HISS predicts that a Sc-for-Ce substitution in ceria (CeO₂) (M_tot = 1 μ_B at q = 0, M_tot = 0 μ_B at q = -1) (remark: such values missed their lab check) has a free-to-bound emission linewidth at 0 K (electron capture in charge state 0) of 0.53 eV.

r2SCAN gives a Re-for-Ga substitution in zinc blende gallium phosphide [F4̄3m] (M_tot = 1 μ_B at q = +1, M_tot = 0 μ_B at q = 0) (remark: such values missed their lab check) a free-to-bound emission linewidth at 0 K (electron capture in charge state +1) of 0.12 eV.

r2SCAN gives S on Si's site next to S on Si's site in diamond cubic Si [Fd-3m] (net spin 0 μB at charge +2 and 1 μB at charge +1) (remark: depends on the cell's size; such values missed their lab check) a free-to-bound emission linewidth at 0 K (electron capture in charge state +2) of 0.05 eV and an emission FWHM at 0 K for hole capture in charge state +1 of 0.05 eV.

HISS predicts that Pd on Mg's site in MgO [Fm-3m] (net spin 1 μB at charge +1 and 2 μB at charge 0) (remark: such values missed their lab check) has a free-to-bound emission linewidth at 0 K (electron capture in charge state +1) of 0.87 eV and an emission FWHM at 0 K for hole capture in charge state 0 of 0.75 eV.

DD-r2SCAN gives a Pd-for-Ga substitution in zinc blende gallium arsenide (M_tot = 3 μ_B at q = 0, M_tot = 2 μ_B at q = -1) (remark: the spin is unsure; such values missed their lab check) a free-to-bound emission linewidth at 0 K (electron capture in charge state 0) of 0.11 eV and an emission FWHM at 0 K for hole capture in charge state -1 of 0.10 eV.

HSE06 predicts that a C-for-O substitution in m-zirconia (on O bonded to 3 Zr at 2.09 Å on average, magnetization 1 μB per cell at charge +5 and 0 μB per cell at charge +4, not the lowest-energy form at charge +4) (remark: it has rearranged away from the named sites; one charge is never the lowest (negative U); such values missed their lab check) has a free-to-bound emission linewidth at 0 K (electron capture in charge state +5) of 0.55 eV.

HISS predicts that Ca on Hf's site next to a vacancy of O in monoclinic HfO2 [P21/c] (on the O site with 3 Hf neighbours at a mean 2.08 Å, net spin 1 μB at charge -1 and 0 μB at charge -2, in a metastable form at charge -2) (remark: the host also self-traps holes; such values missed their lab check) has an emission FWHM at 0 K for hole capture in charge state -2 of 0.50 eV.

DD-r2SCAN predicts that a C-for-O substitution in ordered Hf₀.₅Zr₀.₅O₂ [Pc] (O site, 2 Hf + 2 Zr neighbours at a mean 2.19 Å, net moment 0 μB at charge +2 and 1 μB at charge +1, metastable form at charge +2) (remark: one charge is never the lowest (negative U); the host also self-traps holes; such values missed their lab check) has an emission FWHM at 0 K for hole capture in charge state +1 of 0.55 eV.

HISS gives a Ge–P defect pair (Ge_Si–P_Si) in β-silicon nitride (spin magnetic moments of 1 and 0 μB in charge states 0 and -1, respectively, metastable in charge state -1) (remark: one charge is never the lowest (negative U); such values missed their lab check) an emission FWHM at 0 K for hole capture in charge state -1 of 0.69 eV.

HISS predicts that Ni on Ti's site in rutile TiO2 [P42/mnm] (net spin 2 μB at charge +2 and 1 μB at charge +1) (remark: the same atoms are lower as another defect; the spin is unsure; one charge is never the lowest (negative U); depends on the cell's size; such values missed their lab check) has a free-to-bound emission linewidth at 0 K (electron capture in charge state +2) of 0.51 eV.

HSE06 predicts that As on N's site next to interstitial N in wurtzite GaN [P63mc] (net spin 1 μB at charge 0 and 0 μB at charge -1) (remark: the pair isn't bound at some charges; such values missed their lab check) has an emission FWHM at 0 K for hole capture in charge state -1 of 0.37 eV.

HSE06 predicts that a Cu-for-Si substitution in orthorhombic Si₂N₂O (disilicon dinitride oxide) [Cmc2₁] (M_tot = 2 μ_B at q = -1, M_tot = 1 μ_B at q = -2) (remark: such values missed their lab check) has a free-to-bound emission linewidth at 0 K (electron capture in charge state -1) of 0.56 eV and an emission FWHM at 0 K for hole capture in charge state -2 of 0.54 eV.

HISS predicts that a Ge–Si defect pair (Ge_Si–Si_C) in 4H-silicon carbide (on a hexagonal Si lattice site and a quasi-cubic C lattice site, total spin moment 1 μB in the +1 charge state and 0 μB in the 0 charge state) (remark: the same atoms are lower as another defect; such values missed their lab check) has a free-to-bound emission linewidth at 0 K (electron capture in charge state +1) of 0.44 eV.

HISS predicts that F on O's site next to a vacancy of In in bixbyite In2O3 [Ia-3] (on the In site with 6 O neighbours at a mean 2.19 Å, net spin 2 μB at charge +2 and 1 μB at charge +1) (remark: the same atoms are lower as another defect; such values missed their lab check) has a free-to-bound emission linewidth at 0 K (electron capture in charge state +2) of 0.50 eV.

DD-r2SCAN predicts that an O interstitial in beta-gallium oxide (spin magnetic moments of 0 and 1 μB in charge states 0 and -1, respectively, metastable in charge state 0) (remark: a lower electronic state was found; one charge is never the lowest (negative U); one vibration describes it poorly; the host also self-traps holes; such values missed their lab check) has an emission FWHM at 0 K for hole capture in charge state -1 of 0.48 eV.

HISS predicts that As on Al's site in alpha-Al2O3 [R-3c] (net spin 0 μB at charge 0 and 1 μB at charge -1) (remark: such values missed their lab check) has an emission FWHM at 0 K for hole capture in charge state -1 of 0.61 eV.

r2SCAN gives Sn on Ga's site next to a vacancy of Ga in InGaZnO4 [P2/m] (with its cations ordered, net spin 1 μB at charge -1 and 0 μB at charge -2) (remark: one charge is never the lowest (negative U); such values missed their lab check) a free-to-bound emission linewidth at 0 K (electron capture in charge state -1) of 0.36 eV.

HISS gives a Bi-for-La substitution in hexagonal lanthanum oxide [P3̄m1] (M_tot = 1 μ_B at q = -1, M_tot = 0 μ_B at q = -2) (remark: one charge is never the lowest (negative U); the same atoms are lower as another defect; the host also self-traps holes; such values missed their lab check) an emission FWHM at 0 K for hole capture in charge state -2 of 0.44 eV.

HISS gives a Zn–vacancy defect pair (Zn_Al–V_N) in 2H-aluminum nitride (M_tot = 1 μ_B at q = +1, M_tot = 0 μ_B at q = 0) (remark: such values missed their lab check) a free-to-bound emission linewidth at 0 K (electron capture in charge state +1) of 0.55 eV and an emission FWHM at 0 K for hole capture in charge state 0 of 0.53 eV.

HSE06 gives a vacancy–H defect pair (V_C–Hᵢ) in cubic diamond (carbon) (M_tot = 1 μ_B at q = 0, M_tot = 2 μ_B at q = -1) (remark: may be a broken-symmetry spin state; such values missed their lab check) a free-to-bound emission linewidth at 0 K (electron capture in charge state 0) of 0.22 eV and an emission FWHM at 0 K for hole capture in charge state -1 of 0.24 eV.

HISS gives an Ag–vacancy defect pair (Ag_Zn–V_Zn) in wurtzite zinc oxide [P6₃mc] (M_tot = 0 μ_B at q = -1, M_tot = 1 μ_B at q = -2) (remark: a lower electronic state was found; such values missed their lab check) a free-to-bound emission linewidth at 0 K (electron capture in charge state -1) of 0.45 eV and an emission FWHM at 0 K for hole capture in charge state -2 of 0.39 eV.

HISS gives a missing O atom in zircon (ZrSiO₄) (M_tot = 1 μ_B at q = +1, M_tot = 0 μ_B at q = 0) (remark: one charge is never the lowest (negative U); such values missed their lab check) a free-to-bound emission linewidth at 0 K (electron capture in charge state +1) of 0.62 eV and an emission FWHM at 0 K for hole capture in charge state 0 of 0.65 eV.

DD-r2SCAN gives a Rh-for-Sn substitution in tetragonal rutile tin dioxide (M_tot = 1 μ_B at q = 0, M_tot = 0 μ_B at q = -1) (remark: such values missed their lab check) an emission FWHM at 0 K for hole capture in charge state -1 of 0.52 eV.

HSE06 gives Fe on B's site in BN [F-43m] (net spin 0 μB at charge +1 and 1 μB at charge 0, in a metastable form at charge 0) (remark: a lower electronic state was found; such values missed their lab check) a free-to-bound emission linewidth at 0 K (electron capture in charge state +1) of 0.52 eV and an emission FWHM at 0 K for hole capture in charge state 0 of 0.54 eV.

HISS predicts that a Cl-for-Se substitution in 2H-tungsten diselenide [P6₃/mmc] (M_tot = 0 μ_B at q = +1, M_tot = 1 μ_B at q = 0) (remark: such values missed their lab check) has an emission FWHM at 0 K for hole capture in charge state 0 of 0.22 eV.

DD-r2SCAN gives an Au-for-Zn substitution in zinc blende ZnSe [F4̄3m] (M_tot = 1 μ_B at q = 0, M_tot = 0 μ_B at q = -1) (remark: such values missed their lab check) a free-to-bound emission linewidth at 0 K (electron capture in charge state 0) of 0.15 eV and an emission FWHM at 0 K for hole capture in charge state -1 of 0.13 eV.